Computed values

DFT-PBEsol predicts that the (11$\bar{2}$0) surface of Ti1 W6 [R$\bar{3}$, rhombohedral] (5.9 Å thick) has a surface energy of 3.88 J/m².